DFT results

## Ba₃CaSi₂ [Ibam], substitutional lanthanum impurity at the calcium site
hybrid DFT (HSE06) results
remark: further charges may be stable
transition level above valence band (+1/0): 0.34 eV
transition level below conduction band (+1/0): 0.00 eV

## bixbyite indium sesquioxide [Ia3̄], pair made of a substitutional zirconium impurity at the indium site and a substitutional germanium impurity at the indium site
hybrid DFT (HSE06) results
remark: shallow levels aren't counted
only stable charge: 2 e

## HfZrO4 [P-1], interstitial O
r2SCAN with HSE06 band edges results
transition level above valence band (+2/+1): 0.71 eV
transition level below conduction band (+2/+1): 4.67 eV
transition level above valence band (+1/0): 1.00 eV
transition level below conduction band (+1/0): 4.37 eV
transition level above valence band (0/-2): 2.35 eV
transition level below conduction band (0/-2): 3.03 eV

## NbCrSi (101̄0) [P6̄2m], outermost layer Nb, subsurface Si
DFT (r2SCAN) results
outer atoms move out from slab middle (Nb): -0.23 Å

## Ca₅Bi₃F [I4/mcm], substitutional lanthanum impurity at the calcium site, 4c position, (x, y, z) = (0, 0, 0), growth chemical potentials minimizing the defect's E_form
r2SCAN+rVV10 with HSE06 band edges results
formation energy with Fermi level at valence band top (charge +1): 0.01 eV
formation energy with Fermi level at valence band top (charge 0): 0.42 eV

## LiCaSi₂ (100) [Pnma], outermost layer a half layer of Li, subsurface Ca
DFT (r2SCAN) results
surface energy: 0.86 J/m2

## Ca6GaN5 [P63/mcm], interstitial H
r2SCAN with HSE06 band edges results
remark: further charges may be stable
transition level above valence band (+1/-1): 1.58 eV
transition level below conduction band (+1/-1): 0.05 eV

## YAlTeO6 [P-31c], Cr on Te's site
r2SCAN with HSE06 band edges results
remark: further charges may be stable
transition level above valence band (+1/0): 1.29 eV
transition level below conduction band (+1/0): 4.35 eV
transition level above valence band (0/-1): 2.42 eV
transition level below conduction band (0/-1): 3.21 eV
transition level above valence band (-1/-2): 3.21 eV
transition level below conduction band (-1/-2): 2.42 eV

## Zn5TeSe4 [I-4m2], (001) surface, ending in half a plane of Zn over Se, Zn and Te, from the bulk band edges
hybrid DFT (HSE06) results
electron affinity: 3.60 eV

## Sc₃Co₂Si₃ (100) [Cmcm], outermost layer Sc₃Co₂Si₃, subsurface Sc₃Co₂Si₃
DFT (r2SCAN) results
work function: 4.18 eV

## LuIr3B2 [P6/mmm], (0001) surface, ending in half a plane of LuB2 over 3 Ir
DFT (r2SCAN) results
work function: 3.54 eV

## lithium calcium germanate (Li₂CaGeO₄) [I4̄2m], (001) surface plane, outermost layer a half layer of Li, subsurface 2 O, from the bulk band edges
hybrid DFT (HSE06) results
ionization potential: 6.15 eV

## WₓTa₁₋ₓS₂ (x = 0.5) [R3m], disordered solid solution
r2SCAN+rVV10 results
formation energy: -1.06 eV/atom

## Ba₄O₃ [P4̄3m]
r2SCAN+rVV10 with HSE06 band edges results
p type limit above valence band: -0.03 eV
n type limit below conduction band: 0.07 eV

## hafnon (hafnium orthosilicate), pair made of a substitutional fluorine impurity at the oxygen site and a substitutional boron impurity at the silicon site
PBE0 results
binding energy (positive if they attract) (B_Si(0) + F_O(+1) → B_Si–F_O(+1)): 0.91 eV
binding energy (positive if they attract) (B_Si(-1) + F_O(+1) → B_Si–F_O(0)): 1.71 eV

## DyPSe3S [P-1], N on S's site, in the growth that favours it most
r2SCAN+rVV10 with HSE06 band edges results
formation energy with Fermi level at valence band top (charge +1): 1.37 eV
formation energy with Fermi level at valence band top (charge 0): 1.75 eV
formation energy with Fermi level at valence band top (charge -1): 2.63 eV